DFT results

a shorted capacitor of wurtzite AlN (0001) between TiN(110) electrodes, 8 cation planes thick, rock-salt TiN strained to fit the film, abrupt single-domain model, planes counted from the interface that the polarization points away from | r2SCAN+rVV10 (remark: not checked against measurements; the electrode is strained by up to 6.0%) | out-of-plane polar cation-anion offset in cation plane 7 0.56 Å | out-of-plane polar cation-anion offset in cation plane 8 0.58 Å
amorphous Si3N4, surface groups: 4.3 NH2/nm² + 4.3 NH/nm², reaction N-H* + RuCpEt(CO)2 → N-Ru(C5H5)(CO)2* + C2H6 (RuCpEt(CO)2 = dicarbonyl(cyclopentadienyl)(ethyl)ruthenium), 1.16 nm² slab cell, gas phase at 10 Pa | transition-state theory on ωB97M-V//r2SCAN+rVV10 (remark: r2SCAN+rVV10 missed its lab check on sticking probabilities; its edge-sharing tetrahedra may be unusually reactive; one patch of a glass that a learned potential made; the slab has a lower form; with estimated vibrations) | log10 of the net rate per site in s⁻¹, ignoring competing reactions (150 °C) -24.0 | log10 of the net rate per site in s⁻¹, ignoring competing reactions (250 °C) -19.9 | log10 of the net rate per site in s⁻¹, ignoring competing reactions (350 °C) -17.1 | log10 of the net rate per site in s⁻¹, ignoring competing reactions (450 °C) -15.1
rutile GeO2(110) after surface fluorination to a terminal F coverage of 5.6/nm² and a bridging F coverage of 5.6/nm², etch step *GeF + *O + HF(g) + H2O(g) → *GeF-F + *O-H + H2O(g) (HF splitting its H-F bond over GeF and O, with H2O as the proton's relay), surface unit cell of 1.07 nm² | r2SCAN+rVV10 (remark: sensitive to the slab's thickness) | zero-point correction to the co-adsorption energy of both molecules before reaction 0.17 eV
Mo/GaS monolayer with one upper-face S monovacancy (one Mo atom, no substrate) | r2SCAN+rVV10 (remark: this method missed its lab check) | binding energy (at its deepest site, against the free atom, positive if bound) 4.63 eV | energy relative to the free atom (at the transition state for passing through) -0.39 eV | energy relative to bulk Mo (at its deepest site) 1.36 eV | energy relative to bulk Mo (at the transition state for passing through) 5.60 eV | energy relative to an adatom on the pristine sheet (at its deepest site) -4.05 eV | energy relative to an adatom on the pristine sheet (at the transition state for passing through) 0.18 eV
adatom of H on free-standing monolayer WS2 (2H) under 2% biaxial compression | rev-vdW-DF2 (remark: such values missed their lab check) | transition level above valence band (0/-1) 1.59 eV | transition level below conduction band (0/-1) 0.28 eV | transition level relative to the vacuum level (0/-1) -4.25 eV
otherwise clean Si(001)-2×1 with its in-plane lattice constant strained by +3.0%, reaction SiH2Cl* → SiHCl* + H* (decomposition of an adsorbed fragment; the group's H moves to a surface Si atom that is three or more bonds from its site, and its Si atom bonds to a surface Si atom that is two bonds from its site) at the two atoms of one dimer (Si-SiH2Cl and Si-Cl), surface cell area 2.51 nm² | transition-state theory on rev-vdW-DF2//r2SCAN+rVV10 (remark: r2SCAN+rVV10 missed its lab check on barriers; a bare dimer is flat rather than buckled in some state; a lower path may exist; on this stretched face a flat dimer may be lower) | log10 of the rate constant of crossing the barrier in s⁻¹ (400 °C) 4.0 | log10 of the rate constant of crossing the barrier in s⁻¹ (600 °C) 6.1 | log10 of the rate constant of crossing the barrier in s⁻¹ (800 °C) 7.4 | log10 of the rate constant of crossing the barrier in s⁻¹ (1000 °C) 8.4
first intermediate in the aqueous cleavage of the Si-O bond of Si(OH)F2-OSi(OH)3 (a cluster model of SiO2) by water, 3 further explicit waters, in pure water, associative path; at this point: adduct | B3LYP-D4/C-PCM | Si-O distance (bond to the leaving group) 1.632 Å
fluorine substituting for oxygen in amorphous InGaZnO4 with a low density of 5.24 g/cm³, O site originally coordinated by two Ga at 1.84 and 1.84 Å and one Zn at 2.04 Å | HISS (remark: a learned potential made the glass; not checked against measurements; one site in one model) | reaction energy of filling the O vacancy (negative if favourable) (from ½F2, charge 0 when empty and +1 when filled, Fermi level at the conduction band minimum) -3.78 eV | reaction energy of filling the O vacancy (negative if favourable) (from ½F2, charge +2 when empty and +1 when filled, Fermi level at the conduction band minimum) -5.26 eV
wurtzite AlN alloyed with B at 8.33% of the cation sites, (0001)-oriented film at -2% biaxial strain, single Al44B4N48 special quasirandom structure | r2SCAN+rVV10 (remark: not checked against measurements) | static permittivity perpendicular to c (at fixed strain) 7.77 | static permittivity along c (at fixed strain) 9.40
methylated amorphous SiO2 with 2.8 × 10¹⁴ Si-CH3/cm² and 1.4 × 10¹⁴ OH/cm² (SiOCH model), reaction [C4H12NSi]* + Ru(C6H6)(chd) → [C4H12NSi]Ru(C6H6)* + chd (Ru(C6H6)(chd) = (benzene)(1,3-cyclohexadiene)ruthenium) at a full inhibitor layer of bis(dimethylamino)dimethylsilane (bound by SiMe2(NMe2)2 + H* → SiC4H12N* + C2H7N; 0.7 per nm²), 1.45 nm² slab cell, gas phase at 10 Pa | transition-state theory on optB88-vdW//r2SCAN+rVV10 (remark: not checked against measurements; from a constrained structure, not a true saddle; one patch of a glass that a learned potential made; the products lie above the transition state; the slab may have a lower form; with estimated vibrations) | log10 of the net rate per site in s⁻¹, ignoring competing reactions (150 °C) -22.3 | log10 of the net rate per site in s⁻¹, ignoring competing reactions (250 °C) -17.8 | log10 of the net rate per site in s⁻¹, ignoring competing reactions (350 °C) -15.0
non-crystalline HfO2 confined between the (001) faces of two Ti3AlC electrodes, O atom (bonded to 3 Hf at 1.98 to 2.27 Å; 4.3 Å into the amorphous HfO2 from the electrode's outer plane) in a stack | r2SCAN ΔSCF (remark: atoms' shifts narrowly missed their lab check; one small model of the interface; the stack's own moments are left out; the shift's zero is unsure by a few tenths of an eV) | core-level O 1s binding-energy shift (relative to the mean line 3 to 5.5 Å from the metal in the amorphous HfO2) -0.33 eV
SiH3SiH2(ads) → SiH3(ads) + SiH2(ads) on Mo(111) | harmonic transition-state theory on r2SCAN+rVV10//rev-vdW-DF2 (remark: the same calculation in rev-vdW-DF2 missed its lab check on barriers) | log10 of the forward rate constant in s⁻¹ (200 °C) 11.3 | log10 of the forward rate constant in s⁻¹ (300 °C) 11.5 | log10 of the forward rate constant in s⁻¹ (400 °C) 11.7 | log10 of the backward rate constant in s⁻¹ (300 °C, per site at unit coverages) -7.5
rearranged form of fluorinated β-Ga2O3(010), with terminal F and bridging F, after replacing 2.9 O per nm² by 2 F each, reaction O(surface) + F2(g) → 2 F(surface) + 1/2 O2(g), surface unit cell of 1.37 nm² | rev-vdW-DF2//r2SCAN+rVV10 (remark: not checked against measurements; a rebuilt layer, which a real surface needn't reach) | mean reaction energy (from zero up to this coverage) -3.86 eV
carbon in place of silicon close to where SiO2 meets the polar surfaces of the 4H polytype of SiC, 5.8 Å inside 4H-SiC from interface 1, SiO2/4H-SiC on the (0001) Si face | TASK (remark: one site in one model; one charge is only metastable; the same calculation in HSE06 missed its lab check) | transition level above valence band of 4H-SiC (+1/0) -0.38 eV
adsorbed layer of C atoms on Si-terminated Mo3Si(110), 1.35 nm² surface supercell | rev-vdW-DF2 (remark: the surface itself rearranges) | work function (11.1 per nm²) 4.80 eV | mean Bader charge per adsorbate (11.1 per nm²) -1.72 e | work function (12.6 per nm²) 4.63 eV | mean Bader charge per adsorbate (12.6 per nm²) -1.74 e
loss of one H atom from adsorbed Ti(NH2)Cl3 to the N/Ti-terminated TiN(100) surface, leaving Ti(NH)Cl3* and H* | harmonic transition-state theory on optB88-vdW//rev-vdW-DF2 (remark: the same calculation in rev-vdW-DF2 missed its lab check on barriers) | log10 of the forward rate constant in s⁻¹ (200 °C) -1.0 | log10 of the forward rate constant in s⁻¹ (300 °C) 1.4 | log10 of the forward rate constant in s⁻¹ (400 °C) 3.1 | log10 of the backward rate constant in s⁻¹ (300 °C, per site at unit coverages) 6.4